r²SCAN+rVV10 gives the reaction Hf-O-H* + ZrCl4 → Hf-O-ZrCl3* + HCl (next cycle's ligand exchange; following O-H* + HfCl4 → O-HfCl3* + HCl and then O-HfCl3* + H2O → O-HfCl2(OH)* + HCl and then O-HfCl2(OH)* + H2O → O-HfCl(OH)2* + HCl and then O-HfCl(OH)2* + H2O → O-Hf(OH)3* + HCl; the grafted Hf is bonded to one O and one OH of the surface) on alpha-cristobalite SiO2 (101) surface, single silanol coverage 4.9 /nm² (1.63 nm² cell) a zero-point energy correction to the activation energy from the adsorbed state of -0.09 eV and a ΔE_ZPE of adsorption, prior to reaction of 0.02 eV.
r²SCAN+rVV10 gives the reaction N-Zr(NH2)(NMe2)2* + NH3 → N-Zr(NH2)2(NMe2)* + HNMe2 (co-reactant's ligand exchange; following N-H* + Zr(NMe2)4 → N-Zr(NMe2)3* + HNMe2 and then N-Zr(NMe2)3* + NH3 → N-Zr(NH2)(NMe2)2* + HNMe2; the grafted Zr is bonded to one NH and one NH2 of the surface) on β-Si3N4(0001) surface with 6.0 NH2/nm² and 6.0 NH/nm² (1.50 nm² cell) a zero-point energy correction to the activation barrier from the adsorbed state of -0.16 eV, a ZPE contribution to the barrier height measured from the separated reactants of -0.05 eV and a zero-point energy correction to the reaction energy (separated reactants to separated products) of 0.07 eV.